Q: What does HSE06 on r2SCAN geometries give for an In atom (bonded to 7 O at 2.06 to 2.52 Å) in amorphous oxide of In and Ga in the atomic ratio 2:1 (defect-free, melt-quenched sample 7) (remark: such values missed their lab check, which had only other elements; a learned potential made the glass)?
A: The quadrupole coupling C_Q of ¹¹⁵In is -171 MHz.

Task: estimate the LAK on r2SCAN geometries result for an In atom (neighbours O at 2.02, 2.05, 2.07 and 2.16 Å; nearest metal Zn at 2.84 Å; 2.59 Å from the defect) at an O vacancy (charge +2; the missing O was bonded to 3 In and 1 Zn; nearest metals In at 2.5 Å, In at 2.6 Å, Zn at 2.7 Å, In at 2.9 Å and In at 3.4 Å) in non-crystalline In–Ga–Zn oxide with [In]:[Ga]:[Zn] = 3:1:1 (remark: such values missed their lab check, which had only other elements; a learned potential made the glass; the sign means little, as η is near 1).
Answer: quadrupole coupling C_Q of ¹¹⁵In -244 MHz and field-gradient asymmetry η 0.92

Q: What does LAK on r2SCAN geometries give for an In atom (bonded to 5 O; 2.98 Å from the defect) at an O vacancy with one H 3.6 Å away (charge -1; as H on metal; the missing O was bonded to 3 In and 1 Ga; the metals nearest to the vacant site are Ga at 1.3 Å, In at 1.7 Å, In at 2.6 Å, In at 2.6 Å and In at 3.7 Å) in amorphous oxide of In and Ga in the atomic ratio 3:1 (remark: such values missed their lab check, which had only other elements; a learned potential made the glass; metals trap two of the electrons, and in HSE06 such forms are almost never as stable as charge +1)?
A: The quadrupole coupling C_Q of ¹¹⁵In is 371 MHz.

Task: estimate the DFT-r2SCAN result for an In atom (bonded to 5 O; 3.88 Å from the defect) at an O vacancy holding two H (charge +2; as one H on metal and a hydroxyl; the missing O was bonded to 4 In; nearest metals In at 1.9 Å, In at 2.0 Å, In at 2.4 Å, In at 2.6 Å and In at 3.3 Å) in amorphous oxide of In and Zn in the atomic ratio 2:1 (remark: such values missed their lab check, which had only other elements; a learned potential made the glass; includes a lasting rearrangement of the glass).
Answer: quadrupole coupling C_Q of ¹¹⁵In 319 MHz and field-gradient asymmetry η 0.60

Q: What does DFT-r2SCAN give for an In atom (neighbours O at 2.13, 2.16, 2.18, 2.23 and 2.26 Å; H at 1.96 Å; nearest metal Zn at 3.08 Å; 1.96 Å from the defect) at an O vacancy holding two H (charge 0; as two H on metals; the missing O was bonded to 3 In and 1 Zn; nearest metals In at 2.0 Å, In at 2.1 Å, Zn at 2.5 Å, In at 2.6 Å and Zn at 3.2 Å) in non-crystalline In–Ga–Zn oxide with [In]:[Ga]:[Zn] = 2:1:3 (remark: such values missed their lab check, which had only other elements; a learned potential made the glass)?
A: The quadrupole coupling C_Q of ¹¹⁵In is 115 MHz and the field-gradient asymmetry η is 0.79.

Task: estimate the HSE06 on r2SCAN geometries result for an In atom (bonded to 5 O; 2.64 Å from the defect) at an O vacancy (charge +2; the missing O was bonded to 2 In and 1 Zn; nearest metals In at 2.3 Å, Zn at 2.4 Å, In at 2.6 Å, Zn at 2.9 Å and In at 3.1 Å) in amorphous In-Ga-Zn oxide (In:Ga:Zn = 4:1:1) (remark: such values missed their lab check, which had only other elements; a learned potential made the glass).
Answer: quadrupole coupling C_Q of ¹¹⁵In -310 MHz

Task: estimate the DFT-r2SCAN result for an In atom (bonded to 5 O; to 6 O without the defect; 2.11 Å from the defect) at an O vacancy with one H 2.8 Å away (charge -1; as H on metal; the missing O was bonded to 4 In; the metals nearest to the vacant site are In at 1.8 Å, In at 2.1 Å, In at 2.1 Å, In at 2.6 Å and In at 3.7 Å) in amorphous In2O3 (remark: such values missed their lab check, which had only other elements; a learned potential made the glass; it may ionize in a larger cell; metals trap two of the electrons, and in HSE06 such forms are almost never as stable as charge +1).
Answer: quadrupole coupling C_Q of ¹¹⁵In 280 MHz and field-gradient asymmetry η 0.89

Q: What does DFT-r2SCAN give for an In atom (bonded to 5 O at 2.07 to 2.29 Å) in non-crystalline In–Ga–Zn oxide with [In]:[Ga]:[Zn] = 3:2:1 (defect-free, melt-quenched sample 3) (remark: such values missed their lab check, which had only other elements; a learned potential made the glass)?
A: The quadrupole coupling C_Q of ¹¹⁵In is 220 MHz and the field-gradient asymmetry η is 0.75.

Q: What does HSE06 on r2SCAN geometries give for an In atom (bonded to 6 O; 2.51 Å from the defect) at interstitial H (charge -1; as H on metal; nearest metals In at 1.8 Å, In at 2.3 Å, In at 2.5 Å, In at 3.1 Å and In at 3.1 Å) in amorphous In-Zn oxide (In:Zn = 5:1) (remark: such values missed their lab check, which had only other elements; a learned potential made the glass; usually not the lowest form at this charge; includes a lasting rearrangement of the glass)?
A: The quadrupole coupling C_Q of ¹¹⁵In is 275 MHz.

Q: What does DFT-r2SCAN give for an In atom (bonded to 6 O at 2.02 to 2.51 Å) in amorphous In-Ga oxide (In:Ga = 1:2) (defect-free, quenched sample 5) (remark: such values missed their lab check, which had only other elements; a learned potential made the glass)?
A: The quadrupole coupling C_Q of ¹¹⁵In is -281 MHz and the field-gradient asymmetry η is 0.83.

Q: What does HSE06 on r2SCAN geometries give for an In atom (bonded to 5 O and 1 H; to 6 O without the defect; 2.42 Å from the defect) at an O vacancy holding one H (charge -1; as H on metal; the missing O was bonded to 3 In and 1 Ga; nearest metals In at 1.6 Å, Ga at 1.7 Å, In at 2.4 Å, In at 2.4 Å and Ga at 3.6 Å) in amorphous oxide of In and Ga in the atomic ratio 1:1 (remark: such values missed their lab check, which had only other elements; a learned potential made the glass; metals trap two of the electrons, and in HSE06 such forms are almost never as stable as charge +1; the sign means little, as η is near 1)?
A: The quadrupole coupling C_Q of ¹¹⁵In is 224 MHz.

Task: estimate the DFT-r2SCAN result for an In atom (neighbours O at 2.01, 2.05, 2.05 and 2.14 Å; nearest metal Ga at 3.25 Å; 2.36 Å from the defect) at an O vacancy (charge +2; the missing O was bonded to 3 In; nearest metals In at 2.2 Å, In at 2.4 Å, In at 2.7 Å, Ga at 2.8 Å and Zn at 3.3 Å) in non-crystalline In–Ga–Zn oxide with [In]:[Ga]:[Zn] = 2:3:1 (remark: such values missed their lab check, which had only other elements; a learned potential made the glass).
Answer: quadrupole coupling C_Q of ¹¹⁵In 300 MHz and field-gradient asymmetry η 0.41

Task: estimate the HSE06 on r2SCAN geometries result for an In atom (bonded to 6 O at 2.08 to 2.35 Å) in non-crystalline In–Ga–Zn oxide with [In]:[Ga]:[Zn] = 10:1:1 (defect-free, melt-quenched sample 6) (remark: such values missed their lab check, which had only other elements; a learned potential made the glass; the sign means little, as η is near 1).
Answer: quadrupole coupling C_Q of ¹¹⁵In -221 MHz

Q: What does LAK on r2SCAN geometries give for an In atom (bonded to 5 O; 2.83 Å from the defect) at an O vacancy (charge +2; the missing O was bonded to 1 In and 3 Zn; nearest metals Zn at 2.2 Å, In at 2.2 Å, Zn at 2.3 Å, Zn at 2.3 Å and In at 2.8 Å) in non-crystalline In–Ga–Zn oxide with [In]:[Ga]:[Zn] = 5:1:3 (remark: such values missed their lab check, which had only other elements; a learned potential made the glass)?
A: The quadrupole coupling C_Q of ¹¹⁵In is 304 MHz.

Q: What does LAK on r2SCAN geometries give for an In atom (bonded to 5 O; 3.80 Å from the defect) at interstitial H (charge +1; as a hydroxyl; nearest metals Zn at 2.3 Å, Zn at 2.6 Å, In at 2.7 Å, Ga at 2.7 Å and Zn at 2.7 Å) in a-InGaZnO4 cooled at a rate of 270 × 10¹² K/s (remark: such values missed their lab check, which had only other elements; a learned potential made the glass)?
A: The quadrupole coupling C_Q of ¹¹⁵In is 167 MHz.

Q: What does HSE06 on r2SCAN geometries give for an In atom (bonded to 4 O; to 5 O without the defect; 2.46 Å from the defect) at an O vacancy with one H 3.3 Å away (charge -1; as H on metal; the missing O was bonded to 3 In and 1 Zn; the metals nearest to the vacant site are In at 1.7 Å, In at 2.1 Å, In at 2.5 Å, In at 2.7 Å and Zn at 3.7 Å) in non-crystalline In–Ga–Zn oxide with [In]:[Ga]:[Zn] = 3:1:2 (remark: such values missed their lab check, which had only other elements; a learned potential made the glass; it may ionize in a larger cell; metals trap two of the electrons, and in HSE06 such forms are almost never as stable as charge +1)?
A: The quadrupole coupling C_Q of ¹¹⁵In is -311 MHz.

Q: What does LAK on r2SCAN geometries give for an In atom (bonded to 6 O; 2.70 Å from the defect) at interstitial H (charge +1; as a hydroxyl; nearest metals Ga at 2.3 Å, Ga at 2.6 Å, In at 2.7 Å, Ga at 2.8 Å and In at 3.0 Å) in non-crystalline In–Ga–Zn oxide with [In]:[Ga]:[Zn] = 1:2:1 (remark: such values missed their lab check, which had only other elements; a learned potential made the glass)?
A: The quadrupole coupling C_Q of ¹¹⁵In is 216 MHz.